Calculated properties

Crystal & Case & Method & Remark & Result \\
\hline
tetragonal (P42/nmc) ZrO2 with Be on 3.12% of the cation sites and compensating vacancies on 1.56% of the O sites & stress-free, one quasi-random Zr31BeO63 cell & r2SCAN+rVV10 & the cell is held, and may deform if free & mean BEC of Be 2.03 e; mean BEC of Zr 5.40 e; mean BEC of O -2.69 e \\
tetragonal (P42/nmc) HfO2 with Be on 6.25% of the cation sites and compensating vacancies on 3.12% of the O sites & stress-free, one quasi-random Hf30Be2O62 cell & r2SCAN+rVV10 & the tetragonal cell is distorted, and is tetragonal only on average & mean BEC of Be 1.99 e; mean BEC of Hf 5.16 e; mean BEC of O -2.56 e \\
Zn-doped wurtzite BeO with Zn on 50% of cation sites & no applied stress, one SQS realization with cell contents Be24Zn24O48 & r2SCAN+rVV10 & - & mean Z* of Be normal to the c axis 1.90 e; mean Z*_33 of Be (3 ∥ c) 1.95 e; mean Z* of Zn normal to the c axis 1.99 e; mean Z*_33 of Zn (3 ∥ c) 2.08 e; mean Z* of O normal to the c axis -1.94 e; mean Z*_33 of O (3 ∥ c) -2.02 e \\
O-deficient, Be-doped monoclinic ZrO2 (P21/c), 3.12% of cation sites holding Be and 1.56% of O sites empty for charge neutrality & coherent with the (001) plane of the polar phase at 0% biaxial strain, in its own most stable orientation, one SQS supercell (Zr31BeO63) & r2SCAN+rVV10 & - & mean BEC of Be 2.02 e; mean BEC of Zr 5.27 e; mean BEC of O -2.63 e \\
tetragonal (P42/nmc) Hf0.5Zr0.5O2 with Be on 3.12% of the cation sites and compensating vacancies on 1.56% of the O sites & clamped to the polar phase's (111) plane at +2% biaxial strain, in its own lowest orientation, one quasi-random Zr16Hf15BeO63 cell & r2SCAN+rVV10 & the tetragonal cell is distorted, and is tetragonal only on average & mean BEC of Be 2.01 e; mean BEC of Hf 5.19 e; mean BEC of Zr 5.29 e; mean BEC of O -2.61 e \\
polar orthorhombic (Pca21) HfO2 with Be on 3.12% of the cation sites and compensating vacancies on 1.56% of the O sites & (001)-oriented film at -2% biaxial strain, single Hf31BeO63 special quasirandom structure & r2SCAN+rVV10 & - & mean BEC of Be 2.02 e; mean BEC of Hf 5.19 e; mean BEC of O -2.59 e \\